Simulation summary

pristine ZrN(100), ordered monolayer of the amine C12H27N (R-NH2 → RNH2*, R = dodecyl), 3.82 molecules per nm², 2 per cell; rev-vdW-DF2; number of gauche bonds in the tails 0 per cell; mean number of bonds to the surface 1 per molecule; mean bond length from the molecule's N to the surface's Zr 2.46 Å